α-quartz silica, N–Zr defect pair (NO–ZrSi), in the q = +1 charge state by r²SCAN => Bader atomic charge at a single O site (distance to defect centre: 3.3 Å) -1.62 e, mean Bader charge per atom for 2 O atoms lying 3.4 Å from the defect center -1.61 e, Bader atomic charge at a single O site (distance to defect centre: 3.5 Å) -1.61 e, Bader atomic charge at a single Si site (distance to defect centre: 3.6 Å) 3.22 e, Bader atomic charge at a single O site (distance to defect centre: 3.7 Å) -1.61 e, Bader atomic charge at a single O site (distance to defect centre: 3.8 Å) -1.61 e
aminated monoclinic HfO2(001) with 3.8 × 10¹⁴ cm⁻² bridging NH2 and 3.8 × 10¹⁴ cm⁻² bridging OH, surface O atom (bonded to H and 2 Hf; accepting an H bond from O, donating an H bond to Cl; 0.3 Å below the adsorbate-free surface's top heavy atom) beside reacted HCl (split into Cl (on Hf) and H (on O)), 0.95 nm⁻² coverage by r²SCAN on r²SCAN+rVV10 geometries (remark: the surface is metastable, as it has a lower form; other products may be lower) => atoms-in-molecules (AIM) charge on O in the ground state -1.42 e, QTAIM charge of O in the presence of the core hole, including the hole's charge -1.04 e
hydroxylated wurtzite ZnO(0001) (5.6 bridging OH/nm²), surface O atom (bonded to H and Zn, and to Ga of the adsorbate; donating an H bond to O; 0.6 Å above the adsorbate-free surface's top heavy atom; one of 2 alike) beside reacted GaEt3 (split into C4H10Ga (on O) and C2H5 (on Zn)), 0.92 nm⁻² coverage by r²SCAN on r²SCAN+rVV10 geometries (remark: the slab has an unscreened polarization field; other products may be lower) => atoms-in-molecules (AIM) charge on O in the ground state -1.31 e, QTAIM charge of O in the presence of the core hole, including the hole's charge -0.82 e, initial-state ΔBE(O 1s) range across like atoms (max − min) 0.07 eV
hexagonal lanthanum oxide (space group P-3m1), Al–F defect pair (AlLa–FO), charge +1, on the O site with 6 La at 2.73 Å, atom: O with 1 Al at 1.80 Å and 3 La at 2.53 to 2.69 Å, 1.8 Å from the defect by r²SCAN => QTAIM atomic charge of O in the ground state -1.53 e, defect-induced change in the Bader charge on oxygen -0.17 e
monoclinic zirconia (space group P2_1/c), Al–C defect pair (AlZr–CO), charge +3, on the O site with 3 Zr at 2.05 to 2.16 Å, atom: O with 1 C at 1.27 Å and 2 Zr at 2.18 to 2.37 Å, 1.3 Å from the defect by r²SCAN => QTAIM atomic charge of O in the ground state -1.28 e, defect-induced change in the Bader charge on oxygen 0.02 e
HZO (space group Pc), F–La defect pair (FO–LaHf), polar orthorhombic, layer-by-layer Hf/Zr ordering on (001), defect charge -2, O site (nearest neighbors: 2 Zr at 2.04–2.16 Å, 1 Hf at 2.13 Å) by r²SCAN => Bader atomic charge at a single O site (distance to defect centre: 2.2 Å) -1.33 e, Bader atomic charge at a single O site (distance to defect centre: 2.3 Å) -1.37 e, Bader atomic charge at a single O site (distance to defect centre: 2.4 Å) -1.32 e, Bader atomic charge at a single O site (distance to defect centre: 2.6 Å) -1.32 e, Bader atomic charge at a single Zr site (distance to defect centre: 2.7 Å) 2.65 e, Bader atomic charge at a single O site (distance to defect centre: 2.8 Å) -1.30 e
β-Ga2O3 (space group C2/m), F on O's site next to Ge on Ga's site, charge 0, on the O site with 3 Ga at 1.84 to 1.94 Å and the Ga site with 4 O at 1.84 to 1.87 Å by r²SCAN => mean Bader charge per atom for 3 O atoms lying 3.0 Å from the defect center -1.30 e, Bader atomic charge at a single O site (distance to defect centre: 3.4 Å) -1.30 e, Bader atomic charge at a single Ga site (distance to defect centre: 3.4 Å) 1.99 e, mean Bader charge per atom for 2 O atoms lying 3.5 Å from the defect center -1.30 e, Bader atomic charge at a single O site (distance to defect centre: 3.6 Å) -1.30 e, Bader atomic charge at a single Ga site (distance to defect centre: 3.7 Å) 1.91 e
bare Ti(0001) slab, O atom (in C5H7O; bonded to C, and to 3 Ti of the surface) of reacted acetylacetone (enol) (split into C5H7O (on Ti), O (on Ti) and H (on Ti)), 0.84 nm⁻² coverage by r²SCAN on r²SCAN+rVV10 geometries (remark: other products may be lower) => atoms-in-molecules (AIM) charge on O in the ground state -1.18 e, QTAIM charge of O in the presence of the core hole, including the hole's charge -0.76 e, Bader electrons gained by the adsorbate upon core-hole creation (overestimates the charge transfer) 0.67
rock-salt magnesium oxide, B–Ti defect pair (BMg–TiMg), in the q = +3 charge state by r²SCAN => mean Bader charge per atom for 2 O atoms lying 3.6 Å from the defect center -1.56 e, Bader atomic charge at a single Mg site (distance to defect centre: 4.2 Å) 1.66 e, Bader atomic charge at a single O site (distance to defect centre: 4.4 Å) -1.66 e
silicon carbide (space group P6_3mc), O occupying the Si lattice site at a (4,4)-type quadruple Shockley fault lying in the (0001) plane, polytype 4H, Zhdanov numbers along the outward normal of the Si face, net charge 0 by r²SCAN (VASP) => Bader charge of O at the site nearest the fault plane -0.7 e, closest oxygen–carbon contact at the position nearest the plane of the fault 1.609 Å, distance of the O atom from its nominal position when occupying the site nearest the fault plane 0.38 Å, Q_Bader(O), far from the fault -0.7 e, smallest oxygen–carbon separation well away from the fault 1.609 Å, distance of the O atom from its ideal site in the bulk-like region far from the fault 0.38 Å
α-tin monoxide (space group P4/nmm), F–vacancy defect pair (FO–VO), charge +1, atom: O with 4 Sn at 2.15 to 2.26 Å, 2.7 Å from the defect by r²SCAN => QTAIM atomic charge of O in the ground state -1.31 e, defect-induced change in the Bader charge on oxygen 0.01 e
Ru(0001)-(2×2) with 0.25 ML of O in hcp sites, surface O atom (bonded to 2 Ru, and to Ti of the adsorbate; 0.4 Å above the adsorbate-free surface's top heavy atom) beside intact adsorbed TiF4, 0.99 nm⁻² coverage by r²SCAN on r²SCAN+rVV10 geometries (remark: a bond of the surface opens) => atoms-in-molecules (AIM) charge on O in the ground state -1.02 e, QTAIM charge of O in the presence of the core hole, including the hole's charge -0.71 e